Relaxed structures from a DFT study of these cases:
- MoO2Cl2 adsorbed on a full inhibitor layer of pinacolborane (bound by HBpin → BC6H12O2* + ½ H2; 2.6 per nm²) on bare Mo(110)
- the reaction [C6H12BO2]* + MoO2Cl2 → Cl* + [C6H12BO2]MoO2Cl* at a full inhibitor layer of pinacolborane (bound by HBpin → BC6H12O2* + ½ H2; 2.6 per nm²) on bare Mo(110)
- the reaction MoO2Cl2 → MoO2Cl* + Cl* at a full inhibitor layer of pinacolborane (bound by HBpin → BC6H12O2* + ½ H2; 2.6 per nm²) on bare Mo(110)
- the reaction MoO2Cl2 → MoOCl2* + O* at a full inhibitor layer of pinacolborane (bound by HBpin → BC6H12O2* + ½ H2; 2.6 per nm²) on bare Mo(110)
- MoO2Cl2 adsorbed on a full inhibitor layer of pinacolborane (bound by HBpin → BC6H12O2* + ½ H2; 2.6 per nm²), less one molecule per cell, on bare Mo(110)
- the reaction MoO2Cl2 → MoO2Cl* + Cl* at a full inhibitor layer of pinacolborane (bound by HBpin → BC6H12O2* + ½ H2; 2.6 per nm²), less one molecule per cell, on bare Mo(110)

They can include metastable forms and reference structures, such as a clean host or a free molecule. Learned potentials proposed many of the starting structures, and made any amorphous part.

A slab (B4C24Cl2H48Mo89O10), relaxed in r2SCAN+rVV10 with the first 44 atoms held:
177
Lattice="12.9631 0 0 -6.1003 11.8623 0 0 0 27.5" pbc="T T F"
Mo 6.482 0 6
Mo 9.15 0.539 6
Mo 11.819 1.078 6
Mo 1.525 1.618 6
Mo 4.194 2.157 6
Mo 6.863 2.696 6
Mo 9.532 3.235 6
Mo -0.762 3.774 6
Mo 1.906 4.314 6
Mo 4.575 4.853 6
Mo 7.244 5.392 6
Mo -3.05 5.931 6
Mo -0.381 6.47 6
Mo 2.288 7.01 6
Mo 4.957 7.549 6
Mo 7.625 8.088 6
Mo -2.669 8.627 6
Mo 0 9.166 6
Mo 2.669 9.706 6
Mo 5.338 10.245 6
Mo -4.957 10.784 6
Mo -2.288 11.323 6
Mo 0 0 8.223
Mo 2.669 0.539 8.223
Mo 5.338 1.078 8.223
Mo 8.007 1.618 8.223
Mo 10.676 2.157 8.223
Mo 0.381 2.696 8.223
Mo 3.05 3.235 8.223
Mo 5.719 3.774 8.223
Mo 8.388 4.314 8.223
Mo -1.906 4.853 8.223
Mo 0.763 5.392 8.223
Mo 3.431 5.931 8.223
Mo 6.1 6.47 8.223
Mo 8.769 7.01 8.223
Mo -1.525 7.549 8.223
Mo 1.144 8.088 8.223
Mo 3.813 8.627 8.223
Mo 6.482 9.166 8.223
Mo -3.813 9.706 8.223
Mo -1.144 10.245 8.223
Mo 1.525 10.784 8.223
Mo 4.194 11.323 8.223
Mo 4.175 2.187 10.428
Mo -0.747 3.764 10.444
Mo 1.891 4.323 10.443
Mo -3.032 5.901 10.432
Mo 7.607 8.118 10.433
Mo 2.684 9.695 10.444
Mo 5.322 10.254 10.445
Mo 0.399 11.831 10.428
Mo 9.141 0.538 10.459
Mo 11.819 1.078 10.464
Mo 1.535 1.618 10.459
Mo 6.87 2.7 10.485
Mo 9.524 3.237 10.478
Mo 4.585 4.851 10.478
Mo 7.239 5.389 10.487
Mo -0.391 6.469 10.458
Mo 2.287 7.009 10.463
Mo 4.966 7.55 10.459
Mo -2.664 8.63 10.487
Mo -0.01 9.167 10.478
Mo -4.95 10.782 10.479
Mo -2.295 11.318 10.486
Mo 0.017 0.041 12.57
Mo 2.678 0.536 12.637
Mo 5.337 1.078 12.593
Mo 7.995 1.62 12.636
Mo 10.658 2.115 12.571
Mo 0.41 2.707 12.584
Mo 3.034 3.215 12.599
Mo -1.885 4.875 12.6
Mo 0.735 5.382 12.584
Mo 3.448 5.973 12.568
Mo 6.111 6.468 12.641
Mo 8.77 7.01 12.609
Mo -1.536 7.549 12.642
Mo 1.127 8.044 12.57
Mo 3.841 8.635 12.584
Mo 6.462 9.144 12.602
Mo 1.54 10.802 12.598
Mo 4.165 11.312 12.585
Mo 5.749 3.843 12.7
Mo 8.359 4.247 12.7
Mo -3.784 9.771 12.702
Mo -1.174 10.175 12.702
B 6.441 0.404 14.431
B 4.23 1.753 14.428
B 7.655 7.69 14.45
O 4.295 3.227 14.49
O 9.816 4.847 14.476
B -3.084 6.32 14.451
O 7.717 9.164 14.488
O 0.282 10.791 14.488
H 3.071 11.291 15.243
H 10.328 2.318 15.288
H 1.5 2.748 15.289
H -1.123 3.257 15.297
H 2.311 4.847 15.335
H 2.265 9.166 15.325
H 5.702 10.764 15.318
H -5.741 11.688 15.338
H -0.335 5.36 15.389
H 3.844 5.743 15.402
H 0.729 8.272 15.407
H 4.903 8.659 15.354
O 6.92 0.839 15.649
O 3.752 1.316 15.647
O -2.629 6.728 15.688
O 7.188 7.27 15.678
C 10.892 3.102 15.814
H 8.199 3.334 15.798
H -3.626 10.646 15.848
C 6.648 10.901 15.845
C 4.047 3.67 15.903
C 10.06 4.358 15.878
H 5.931 4.655 15.885
C 3.251 4.952 15.879
C 1.328 9.064 15.876
H -1.354 9.375 15.897
C 7.465 9.634 15.894
C 0.536 10.348 15.901
C 1.783 2.511 16.322
C 2.806 11.509 16.285
C 8.686 4.077 16.437
H 8.078 4.982 16.449
C -0.671 5.545 16.416
C 5.219 8.458 16.384
C 3.293 2.425 16.474
H 6.016 2.976 16.458
C 5.425 3.893 16.483
C -2.189 5.602 16.504
C 6.734 8.389 16.498
H -3.521 8.983 16.465
C -4.123 9.893 16.466
C -0.839 10.134 16.491
H -1.424 11.054 16.47
C 1.3 11.59 16.464
H 9.339 0.61 16.558
H 1.349 1.546 16.584
H -0.268 6.507 16.736
H 4.807 7.493 16.682
H 11.087 2.735 16.826
H 3.031 5.272 16.902
H 1.559 8.75 16.898
H 3.24 10.749 16.934
H 6.434 11.243 16.861
H 1.363 3.264 16.989
H 4.82 9.228 17.047
H -0.274 4.765 17.068
H 8.758 3.662 17.444
H 5.36 4.253 17.512
H -0.768 9.775 17.52
H -4.195 10.28 17.484
C 7.073 0.03 17.914
C 3.652 2.112 17.913
C -2.609 5.86 17.939
C 7.12 8.115 17.938
H 4.723 1.961 18.033
H 9.282 6.026 18.015
H 8.193 7.978 18.049
H 6.006 0.184 18.06
H 7.612 0.927 18.22
H 3.13 1.206 18.223
H -2.089 6.743 18.314
H 6.616 7.207 18.275
H 3.334 2.923 18.573
H -2.342 5.009 18.569
H 6.795 8.94 18.576
H 1.302 11.07 18.553
O 10.034 1.749 18.854
O 4.779 10.911 18.938
Cl 0.266 1.277 19.376
Mo 11.051 0.606 19.602
Cl 10.697 0.567 21.85

A slab (B4C24Cl2H48Mo89O10), relaxed in r2SCAN+rVV10 with the first 44 atoms held:
177
Lattice="12.9631 0 0 -6.1003 11.8623 0 0 0 27.5" pbc="T T F"
Mo 6.482 0 6
Mo 9.15 0.539 6
Mo 11.819 1.078 6
Mo 1.525 1.618 6
Mo 4.194 2.157 6
Mo 6.863 2.696 6
Mo 9.532 3.235 6
Mo -0.762 3.774 6
Mo 1.906 4.314 6
Mo 4.575 4.853 6
Mo 7.244 5.392 6
Mo -3.05 5.931 6
Mo -0.381 6.47 6
Mo 2.288 7.01 6
Mo 4.957 7.549 6
Mo 7.625 8.088 6
Mo -2.669 8.627 6
Mo 0 9.166 6
Mo 2.669 9.706 6
Mo 5.338 10.245 6
Mo -4.957 10.784 6
Mo -2.288 11.323 6
Mo 0 0 8.223
Mo 2.669 0.539 8.223
Mo 5.338 1.078 8.223
Mo 8.007 1.618 8.223
Mo 10.676 2.157 8.223
Mo 0.381 2.696 8.223
Mo 3.05 3.235 8.223
Mo 5.719 3.774 8.223
Mo 8.388 4.314 8.223
Mo -1.906 4.853 8.223
Mo 0.763 5.392 8.223
Mo 3.431 5.931 8.223
Mo 6.1 6.47 8.223
Mo 8.769 7.01 8.223
Mo -1.525 7.549 8.223
Mo 1.144 8.088 8.223
Mo 3.813 8.627 8.223
Mo 6.482 9.166 8.223
Mo -3.813 9.706 8.223
Mo -1.144 10.245 8.223
Mo 1.525 10.784 8.223
Mo 4.194 11.323 8.223
Mo 4.177 2.187 10.431
Mo -0.747 3.765 10.447
Mo 1.892 4.323 10.446
Mo -3.033 5.902 10.433
Mo 7.608 8.116 10.434
Mo 2.683 9.696 10.445
Mo 5.322 10.253 10.448
Mo 0.398 11.833 10.43
Mo 9.141 0.538 10.463
Mo 11.819 1.078 10.466
Mo 1.535 1.619 10.464
Mo 6.871 2.7 10.489
Mo 9.525 3.238 10.479
Mo 4.584 4.85 10.479
Mo 7.237 5.387 10.488
Mo -0.391 6.469 10.462
Mo 2.287 7.009 10.464
Mo 4.965 7.549 10.461
Mo -2.662 8.631 10.488
Mo -0.009 9.169 10.478
Mo -4.949 10.781 10.479
Mo -2.295 11.32 10.488
Mo 0.016 0.042 12.574
Mo 2.676 0.534 12.639
Mo 5.339 1.08 12.598
Mo 8.001 1.626 12.64
Mo 10.659 2.118 12.572
Mo 0.407 2.704 12.585
Mo 3.037 3.22 12.601
Mo -1.889 4.873 12.599
Mo 0.738 5.387 12.586
Mo 3.448 5.974 12.571
Mo 6.106 6.464 12.644
Mo 8.767 7.009 12.605
Mo -1.531 7.555 12.642
Mo 1.128 8.046 12.57
Mo 3.837 8.631 12.585
Mo 6.46 9.143 12.598
Mo 1.537 10.799 12.596
Mo 4.166 11.315 12.584
Mo 5.75 3.844 12.706
Mo 8.358 4.248 12.704
Mo -3.783 9.773 12.7
Mo -1.175 10.176 12.702
B 6.459 0.408 14.427
B 4.228 1.748 14.432
B -3.077 6.338 14.441
B 7.664 7.694 14.447
O 4.281 3.221 14.506
O 9.819 4.864 14.487
O 7.725 9.168 14.47
O 0.29 10.798 14.497
H 10.299 2.346 15.336
H 1.481 2.707 15.265
H -1.136 3.256 15.326
H 2.3 4.836 15.344
H -0.328 5.357 15.339
H 2.269 9.163 15.329
H 5.71 10.758 15.29
H 3.102 11.251 15.258
H -5.741 11.699 15.281
H 0.728 8.285 15.419
H 4.918 8.655 15.4
H 3.826 5.734 15.475
O 6.962 0.849 15.636
O 3.739 1.297 15.642
O -2.602 6.762 15.666
O 7.212 7.289 15.687
C 10.878 3.127 15.849
H -3.609 10.683 15.782
C 6.658 10.915 15.808
H 8.192 3.396 15.86
C 4.023 3.647 15.922
C 10.07 4.399 15.893
H 5.911 4.626 15.932
C 3.226 4.928 15.915
C 1.334 9.072 15.885
H -1.34 9.391 15.927
C 7.491 9.66 15.871
C 0.551 10.362 15.909
C 1.754 2.478 16.303
C 2.833 11.5 16.292
C -0.639 5.567 16.369
C 5.261 8.476 16.426
H -3.486 9.03 16.418
C -4.092 9.937 16.419
H 9.389 0.593 16.549
C 3.262 2.396 16.473
H 5.986 2.94 16.483
C 5.398 3.858 16.516
C 8.693 4.155 16.467
H 8.095 5.068 16.453
C -2.153 5.644 16.488
C 6.778 8.417 16.504
C -0.821 10.156 16.51
H -1.407 11.076 16.484
C 1.327 11.602 16.461
H 1.322 1.512 16.567
H -0.218 6.531 16.659
H 4.858 7.516 16.754
H 6.454 11.284 16.815
H 11.074 2.768 16.863
H 2.976 5.214 16.941
H 1.565 8.757 16.907
H 1.327 3.235 16.961
H -0.237 4.798 17.031
H 3.251 10.746 16.959
H 4.87 9.26 17.075
H -4.155 10.342 17.43
H 8.763 3.781 17.491
H 5.325 4.203 17.55
H -0.745 9.807 17.542
C 7.097 0.063 17.906
C 3.594 2.073 17.917
C -2.536 5.933 17.927
C 7.208 8.16 17.936
H 6.034 0.249 18.041
H 9.355 6.08 18.035
H 8.281 8 18.007
H 4.661 1.919 18.059
H 7.656 0.949 18.21
H 3.059 1.169 18.213
H -2.024 6.839 18.257
H 6.695 7.273 18.313
O 11.099 0.917 18.495
H 3.263 2.883 18.572
H -2.221 5.111 18.575
H 6.942 9.01 18.569
H 1.296 11.102 18.558
O 0.792 0.117 18.978
Mo -0.51 1.074 19.514
Cl 0.099 3.285 19.647
Cl 11.899 0.549 21.662

A slab (B4C24Cl2H48Mo89O10, net moment 0.7 μB), relaxed in r2SCAN+rVV10 with the first 44 atoms held:
177
Lattice="12.9631 0 0 -6.1003 11.8623 0 0 0 27.5" pbc="T T F"
Mo 6.482 0 6
Mo 9.15 0.539 6
Mo 11.819 1.078 6
Mo 1.525 1.618 6
Mo 4.194 2.157 6
Mo 6.863 2.696 6
Mo 9.532 3.235 6
Mo -0.762 3.774 6
Mo 1.906 4.314 6
Mo 4.575 4.853 6
Mo 7.244 5.392 6
Mo -3.05 5.931 6
Mo -0.381 6.47 6
Mo 2.288 7.01 6
Mo 4.957 7.549 6
Mo 7.625 8.088 6
Mo -2.669 8.627 6
Mo 0 9.166 6
Mo 2.669 9.706 6
Mo 5.338 10.245 6
Mo -4.957 10.784 6
Mo -2.288 11.323 6
Mo 0 0 8.223
Mo 2.669 0.539 8.223
Mo 5.338 1.078 8.223
Mo 8.007 1.618 8.223
Mo 10.676 2.157 8.223
Mo 0.381 2.696 8.223
Mo 3.05 3.235 8.223
Mo 5.719 3.774 8.223
Mo 8.388 4.314 8.223
Mo -1.906 4.853 8.223
Mo 0.763 5.392 8.223
Mo 3.431 5.931 8.223
Mo 6.1 6.47 8.223
Mo 8.769 7.01 8.223
Mo -1.525 7.549 8.223
Mo 1.144 8.088 8.223
Mo 3.813 8.627 8.223
Mo 6.482 9.166 8.223
Mo -3.813 9.706 8.223
Mo -1.144 10.245 8.223
Mo 1.525 10.784 8.223
Mo 4.194 11.323 8.223
Mo 4.176 2.188 10.428
Mo -0.747 3.764 10.445
Mo 1.892 4.324 10.443
Mo -3.033 5.902 10.432
Mo 7.608 8.118 10.433
Mo 2.684 9.694 10.444
Mo 5.322 10.256 10.446
Mo 0.398 11.831 10.429
Mo 9.141 0.537 10.462
Mo 11.819 1.078 10.465
Mo 1.534 1.619 10.461
Mo 6.871 2.7 10.486
Mo 9.525 3.236 10.478
Mo 4.584 4.852 10.477
Mo 7.238 5.389 10.488
Mo -0.39 6.469 10.459
Mo 2.288 7.009 10.463
Mo 4.966 7.551 10.46
Mo -2.662 8.631 10.488
Mo -0.009 9.167 10.478
Mo -4.95 10.783 10.478
Mo -2.297 11.318 10.486
Mo 0.018 0.041 12.572
Mo 2.678 0.532 12.639
Mo 5.337 1.078 12.588
Mo 7.995 1.625 12.638
Mo 10.658 2.115 12.572
Mo 0.411 2.704 12.582
Mo 3.035 3.218 12.596
Mo -1.885 4.875 12.595
Mo 0.736 5.386 12.583
Mo 3.449 5.974 12.57
Mo 6.112 6.463 12.642
Mo 8.77 7.009 12.604
Mo -1.535 7.555 12.644
Mo 1.126 8.044 12.571
Mo 3.84 8.631 12.583
Mo 6.464 9.145 12.597
Mo 1.538 10.801 12.594
Mo 4.164 11.317 12.584
Mo 5.75 3.844 12.701
Mo 8.358 4.246 12.701
Mo -3.783 9.772 12.704
Mo -1.176 10.174 12.704
B 6.44 0.404 14.423
B 4.229 1.753 14.421
B -3.085 6.32 14.444
B 7.656 7.688 14.443
O 4.299 3.225 14.487
O 9.817 4.848 14.472
O 7.724 9.16 14.483
O 0.282 10.793 14.489
H 3.072 11.272 15.197
H 10.357 2.328 15.27
H 1.499 2.766 15.283
H -1.1 3.278 15.296
H 2.321 4.852 15.338
H 4.905 8.684 15.314
H 2.26 9.163 15.315
H 5.719 10.777 15.305
H -5.714 11.687 15.345
H -0.325 5.373 15.398
H 3.86 5.738 15.406
H 0.724 8.277 15.441
O 6.933 0.85 15.63
O 3.74 1.312 15.632
O -2.623 6.734 15.675
O 7.177 7.266 15.664
C 10.913 3.112 15.806
H 8.219 3.316 15.803
C 6.662 10.902 15.841
C 4.051 3.664 15.903
C 10.071 4.36 15.874
H 5.938 4.644 15.899
C 3.263 4.95 15.882
C 1.334 9.074 15.885
H -1.346 9.396 15.939
C 7.466 9.628 15.891
C 0.549 10.363 15.905
H -3.616 10.624 15.868
C 2.828 11.517 16.239
C 1.779 2.518 16.314
C 5.205 8.468 16.346
C 8.701 4.066 16.437
H 8.084 4.965 16.449
C -0.668 5.558 16.422
C 1.326 11.605 16.446
H 9.367 0.623 16.48
C 3.287 2.421 16.467
H 6.018 2.959 16.455
C 5.429 3.877 16.487
C -2.186 5.611 16.499
C 6.717 8.387 16.481
H -3.53 8.954 16.471
C -4.124 9.869 16.475
C -0.821 10.163 16.513
H -1.403 11.086 16.485
H 1.337 1.556 16.57
H 4.782 7.502 16.624
H -0.27 6.521 16.745
H 11.101 2.736 16.815
H 3.044 5.27 16.905
H 1.585 8.777 16.908
H 3.273 10.775 16.9
H 6.442 11.24 16.857
H 1.364 3.268 16.988
H 4.804 9.231 17.014
H -0.275 4.78 17.078
H 8.784 3.654 17.445
H 5.362 4.225 17.52
H -0.737 9.822 17.547
H -4.204 10.248 17.496
C 7.128 0.059 17.898
C 3.645 2.093 17.903
C -2.619 5.879 17.928
C 7.079 8.105 17.926
H 4.715 1.933 18.021
H 9.271 6.043 17.994
H 6.064 0.22 18.063
H 8.149 7.958 18.052
H 7.679 0.954 18.189
H 3.116 1.189 18.205
H -2.105 6.768 18.298
H 6.561 7.202 18.253
H 1.363 11.102 18.539
H 3.333 2.9 18.57
H -2.356 5.035 18.569
H 6.751 8.931 18.561
O 10.119 1.739 18.764
O 4.722 10.826 18.894
Cl 0.333 1.071 19.317
Mo 11.065 0.534 19.522
Cl 10.766 0.572 21.788

A slab (B4C24Cl2H48Mo89O10), relaxed in r2SCAN+rVV10 with the first 44 atoms held:
177
Lattice="12.9631 0 0 -6.1003 11.8623 0 0 0 27.5" pbc="T T F"
Mo 6.482 0 6
Mo 9.15 0.539 6
Mo 11.819 1.078 6
Mo 1.525 1.618 6
Mo 4.194 2.157 6
Mo 6.863 2.696 6
Mo 9.532 3.235 6
Mo -0.762 3.774 6
Mo 1.906 4.314 6
Mo 4.575 4.853 6
Mo 7.244 5.392 6
Mo -3.05 5.931 6
Mo -0.381 6.47 6
Mo 2.288 7.01 6
Mo 4.957 7.549 6
Mo 7.625 8.088 6
Mo -2.669 8.627 6
Mo 0 9.166 6
Mo 2.669 9.706 6
Mo 5.338 10.245 6
Mo -4.957 10.784 6
Mo -2.288 11.323 6
Mo 0 0 8.223
Mo 2.669 0.539 8.223
Mo 5.338 1.078 8.223
Mo 8.007 1.618 8.223
Mo 10.676 2.157 8.223
Mo 0.381 2.696 8.223
Mo 3.05 3.235 8.223
Mo 5.719 3.774 8.223
Mo 8.388 4.314 8.223
Mo -1.906 4.853 8.223
Mo 0.763 5.392 8.223
Mo 3.431 5.931 8.223
Mo 6.1 6.47 8.223
Mo 8.769 7.01 8.223
Mo -1.525 7.549 8.223
Mo 1.144 8.088 8.223
Mo 3.813 8.627 8.223
Mo 6.482 9.166 8.223
Mo -3.813 9.706 8.223
Mo -1.144 10.245 8.223
Mo 1.525 10.784 8.223
Mo 4.194 11.323 8.223
Mo -0.755 3.766 10.437
Mo -3.038 5.91 10.413
Mo -0.412 6.497 10.429
Mo 7.61 8.138 10.397
Mo 5.322 10.26 10.441
Mo 9.138 0.518 10.459
Mo 11.822 1.081 10.462
Mo 1.545 1.643 10.47
Mo 4.198 2.158 10.469
Mo 6.877 2.659 10.457
Mo 9.527 3.231 10.451
Mo 1.932 4.318 10.458
Mo 4.603 4.804 10.456
Mo 7.242 5.383 10.468
Mo 2.274 6.989 10.46
Mo 4.95 7.546 10.484
Mo -2.669 8.644 10.466
Mo -0.017 9.172 10.477
Mo 2.656 9.664 10.486
Mo -4.954 10.799 10.471
Mo -2.289 11.346 10.467
Mo 0.39 11.824 10.456
Mo 0.017 0.064 12.568
Mo 2.706 0.508 12.633
Mo 7.996 1.662 12.61
Mo 10.668 2.136 12.552
Mo 0.371 2.679 12.613
Mo 8.385 4.256 12.618
Mo -1.959 4.843 12.646
Mo 0.653 5.35 12.588
Mo 6.223 6.573 12.605
Mo 8.762 7.06 12.573
Mo -1.587 7.464 12.593
Mo 3.855 8.659 12.625
Mo 6.445 9.167 12.627
Mo -3.809 9.778 12.649
Mo 1.528 10.803 12.629
Mo 4.153 11.32 12.591
Mo 5.351 1.072 12.714
Mo 3.001 3.19 12.744
Mo 5.73 3.828 12.675
Mo 3.532 5.864 12.715
Mo 1.169 7.981 12.718
Mo -1.173 10.168 12.664
O 5.191 5.388 13.848
O 2.802 7.425 13.978
B 7.674 7.747 14.443
B 6.842 0.541 14.487
O 9.574 4.932 14.468
B -3.243 6.4 14.488
O 7.818 9.226 14.455
Mo 1.945 5.589 14.565
Cl -0.637 8.533 14.555
B 4.19 1.481 14.658
O 3.902 2.879 14.823
O 0.778 11.002 14.772
H 3.552 11.24 14.876
H 1.533 3.697 15.055
H 9.712 2.433 15.283
H 5.079 9.013 15.307
H 6.094 11.037 15.252
H -5.281 11.81 15.435
O 7.598 1.184 15.48
H 11.285 3.245 15.45
H 7.622 3.566 15.495
H 2.813 9.406 15.465
H 10.272 0.799 15.741
O 7.234 7.39 15.704
H -0.765 5.267 15.762
O -2.937 6.751 15.783
H -3.29 10.505 15.767
C 3.572 11.768 15.843
O 3.922 0.867 15.877
C 10.286 3.139 15.882
C 9.538 4.435 15.876
C 7.689 9.711 15.866
C 7.008 11.055 15.854
H 1.389 2.332 15.973
H 3.964 5.231 15.989
C 1.867 3.31 16.066
H 1.38 8.663 16.143
C 3.379 3.158 16.173
C 8.069 4.263 16.208
H 7.542 5.216 16.159
C 2.051 9.504 16.233
C 1.284 10.787 16.152
C 8.258 0.189 16.329
C 5.35 8.709 16.324
H -3.361 8.837 16.382
C -3.856 9.809 16.391
H 4.864 7.752 16.522
C 6.85 8.55 16.483
H 5.199 4.192 16.635
C -2.72 5.591 16.627
H 4.066 11.108 16.551
C 4.128 4.384 16.654
C -1.226 5.423 16.741
C 3.756 1.846 16.941
H 10.385 2.75 16.898
H 1.43 3.862 16.894
Cl 1.741 6.444 16.85
H -0.461 9.774 16.862
H 6.742 11.354 16.873
H -0.625 11.521 16.853
H 5.898 2.191 17.026
H 4.961 9.442 17.031
H -0.803 6.337 17.149
C 0.064 10.709 17.052
H 7.951 3.832 17.205
H 2.524 9.421 17.215
H 1.782 1.037 17.408
H -0.952 4.597 17.402
H -3.858 10.206 17.408
C 5.066 1.991 17.701
H 3.809 4.682 17.653
C 8.325 0.702 17.756
H 9 1.554 17.818
C 2.7 1.335 17.909
C 7.173 8.312 17.945
C 9.653 5.843 18.001
H 8.586 6.032 17.956
H 7.352 1.005 18.128
H 8.23 8.12 18.103
H 0.365 10.715 18.101
H 5.267 1.071 18.245
H 6.596 7.46 18.308
H 3.095 0.463 18.431
H 4.997 2.797 18.432
H 2.615 11.777 18.405
H -2.81 6.701 18.453
H 6.885 9.187 18.532
H 9.83 4.975 18.641
H 2.464 2.1 18.653

A slab (B4C24Cl2H48Mo89O10), relaxed in r2SCAN+rVV10 with the first 44 atoms held:
177
Lattice="12.9631 0 0 -6.1003 11.8623 0 0 0 27.5" pbc="T T F"
Mo 6.482 0 6
Mo 9.15 0.539 6
Mo 11.819 1.078 6
Mo 1.525 1.618 6
Mo 4.194 2.157 6
Mo 6.863 2.696 6
Mo 9.532 3.235 6
Mo -0.762 3.774 6
Mo 1.906 4.314 6
Mo 4.575 4.853 6
Mo 7.244 5.392 6
Mo -3.05 5.931 6
Mo -0.381 6.47 6
Mo 2.288 7.01 6
Mo 4.957 7.549 6
Mo 7.625 8.088 6
Mo -2.669 8.627 6
Mo 0 9.166 6
Mo 2.669 9.706 6
Mo 5.338 10.245 6
Mo -4.957 10.784 6
Mo -2.288 11.323 6
Mo 0 0 8.223
Mo 2.669 0.539 8.223
Mo 5.338 1.078 8.223
Mo 8.007 1.618 8.223
Mo 10.676 2.157 8.223
Mo 0.381 2.696 8.223
Mo 3.05 3.235 8.223
Mo 5.719 3.774 8.223
Mo 8.388 4.314 8.223
Mo -1.906 4.853 8.223
Mo 0.763 5.392 8.223
Mo 3.431 5.931 8.223
Mo 6.1 6.47 8.223
Mo 8.769 7.01 8.223
Mo -1.525 7.549 8.223
Mo 1.144 8.088 8.223
Mo 3.813 8.627 8.223
Mo 6.482 9.166 8.223
Mo -3.813 9.706 8.223
Mo -1.144 10.245 8.223
Mo 1.525 10.784 8.223
Mo 4.194 11.323 8.223
Mo 9.141 0.532 10.449
Mo 4.165 2.164 10.413
Mo 4.606 4.837 10.426
Mo 9.922 5.881 10.43
Mo 4.978 7.57 10.437
Mo 7.595 8.11 10.43
Mo 0.378 11.847 10.447
Mo 11.82 1.071 10.458
Mo 1.531 1.623 10.47
Mo 6.888 2.699 10.474
Mo 9.549 3.231 10.46
Mo -0.742 3.77 10.451
Mo 1.912 4.32 10.466
Mo 7.258 5.397 10.487
Mo -0.384 6.484 10.46
Mo 2.287 7.017 10.453
Mo -2.664 8.641 10.486
Mo -0.034 9.206 10.466
Mo 2.66 9.693 10.469
Mo 5.311 10.246 10.456
Mo -4.953 10.778 10.479
Mo -2.308 11.356 10.47
Mo 5.7 3.744 12.538
Mo 3.539 5.985 12.521
Mo 0.002 0.02 12.573
Mo 5.294 1.125 12.642
Mo 8 1.658 12.612
Mo 10.651 2.117 12.559
Mo 0.342 2.63 12.568
Mo -1.857 4.883 12.627
Mo 8.819 7.013 12.595
Mo -1.566 7.483 12.615
Mo 6.452 9.123 12.639
Mo -3.799 9.765 12.646
Mo 1.58 10.876 12.637
Mo 4.158 11.308 12.59
Mo 2.668 0.557 12.655
Mo 3.025 3.278 12.671
Mo 0.752 5.352 12.687
Mo 6.178 6.495 12.679
Mo 1.156 8.06 12.734
Mo 3.819 8.625 12.689
Mo -1.159 10.2 12.735
Mo 8.414 4.256 12.772
O 2.38 4.929 13.933
O -0.522 8.66 13.851
B 6.599 0.616 14.436
B 4.024 1.576 14.526
Cl 6.575 4.774 14.539
B -3.037 6.335 14.459
Mo 2.438 6.922 14.51
B 7.753 7.694 14.471
O 7.806 9.164 14.468
O 9.866 4.866 14.556
O 0.454 11.038 14.613
O 4.239 2.841 15.085
H 3.235 11.498 15.094
H 1.452 3.023 15.193
H -0.99 3.402 15.316
H -0.254 5.488 15.312
H -5.455 11.664 15.314
O 3.158 0.851 15.373
H 10.503 2.42 15.351
H 5.973 10.777 15.424
H 2.343 9.43 15.548
O 7.192 1.169 15.569
H 5.148 8.669 15.562
H -3.309 10.547 15.638
O -2.561 6.796 15.672
H 0.627 1.598 15.838
O 7.447 7.304 15.76
C 11.055 3.213 15.87
H 0.78 8.646 15.9
C 7.743 9.639 15.887
C 6.952 10.916 15.887
C 10.19 4.441 15.958
C 0.726 10.75 16.043
C 1.36 2.367 16.064
H 8.369 3.32 16.124
C 3.073 11.775 16.143
H -3.249 8.853 16.185
C 1.447 9.461 16.174
H 9.695 0.85 16.331
H 2.587 4.537 16.268
C -0.547 5.701 16.346
C -3.774 9.803 16.284
H -1.13 9.765 16.271
C 7.692 0.109 16.443
C 2.695 1.75 16.447
C 3.818 2.804 16.488
C -2.056 5.721 16.503
H -1.26 11.498 16.523
C 8.88 4.13 16.649
H -0.158 6.686 16.603
C 7.056 8.435 16.578
C 5.546 8.5 16.568
H 8.227 5.002 16.681
C -0.631 10.632 16.705
H 4.223 4.851 16.822
H 3.505 11.001 16.778
H 11.31 2.851 16.871
H 0.981 2.965 16.895
C 3.381 4.166 16.9
Cl 2.685 6.985 16.892
H 5.158 7.545 16.912
H 6.805 11.29 16.903
H 5.343 1.399 17.043
H -0.076 4.972 17.007
H 5.844 3.075 17.093
H 1.756 9.31 17.207
H 5.169 9.279 17.235
C 5.019 2.395 17.307
H -3.684 10.15 17.313
H 1.679 0.339 17.727
H 9.082 3.802 17.672
C 2.549 0.992 17.753
H -0.527 10.466 17.779
C 7.575 0.502 17.909
H 3.037 4.174 17.937
C -2.396 6.033 17.949
H 3.428 0.394 17.982
H 8.62 8.052 18.031
C 7.544 8.2 17.995
H 8.066 1.464 18.062
H 9.496 6.133 18.103
H -1.91 6.969 18.23
H 6.555 0.576 18.268
H 4.794 2.436 18.375
H 7.05 7.315 18.399
H 1.995 11.619 18.514
H 2.402 1.712 18.561
H -2.017 5.246 18.605
H 7.285 9.051 18.63
